First-principles data

## monoclinic HfO2 (space group P21/c), interstitial O next to interstitial O, charge -2, C1 symmetry
PBEsol at r2SCAN's lattice results
bond length r(O–O) in the defect center: 1.435 angstrom

## InGaZnO4 (space group P2/m), Al on Zn's site next to interstitial O, Ga and Zn ordered in rows, charge +1, C1 symmetry
RPBE at r2SCAN's lattice results
bond length r(O–O) in the defect center: 1.460 angstrom
⟨d(Al–O)⟩ over 4 O neighbors of the defect Al: 1.831 angstrom

## alpha-quartz SiO₂, oxygen self-interstitial, defect charge 0, C1 point symmetry
RPBE at r2SCAN's lattice results
bond length r(O–O) in the defect center: 1.494 angstrom

## (0001) face of wurtzite-structure ZnO after hydroxylation, carrying 5.6 OH bridges per nm², O atom (in C2H5O3Zn; bonded to O and Zn) of the adsorbed product of the step O-ZnEt* + O3 → O-Zn(OOOEt)* (earlier: ZnEt2 binds at O-H and loses Et as C2H6), adsorption density 0.92 nm⁻²
r2SCAN+rVV10 results
remark: the slab has an unscreened polarization field; the product may have lower forms
interatomic distance between bonded O atoms: 1.42 angstrom
O–Zn bond length: 1.86 angstrom
height h above the top non-H atom of the adsorbate-free slab: 3.2 angstrom

## monoclinic Ga₂O₃, oxygen–oxygen complex (Oᵢ–Oᵢ), defect charge -2, local symmetry Ci
HSE06 at r2SCAN's lattice results
bond length r(O–O) in the defect center: 1.392 angstrom